Computed values

| formula | system | theory | on-site force constant of In (softest direction) [eV/Å²] | on-site force constant of In (intermediate direction) [eV/Å²] | on-site force constant of In (stiffest direction) [eV/Å²] |
|---|---|---|---|---|---|
| alpha-Ga2O3 | In at the Ga position (In_Ga), uncharged | HSE06 | 17.8 | 24.8 | 24.8 |